GaInPSb (space group P3m1, No. 156), +0.5% biaxial strain in the (0001) plane / DFT-PBEsol / elastic strain energy: 0.498 meV atom⁻¹ / ⟨σ_∥⟩ (tension positive): 0.650 GPa
ZnCdPb6Se8 (space group P2/m, No. 10), -3% biaxial strain in the (001) plane / GFN1-xTB (tight binding) / elastic strain energy: 11.26 meV atom⁻¹ / ⟨σ_∥⟩ (tension positive): -2.474 GPa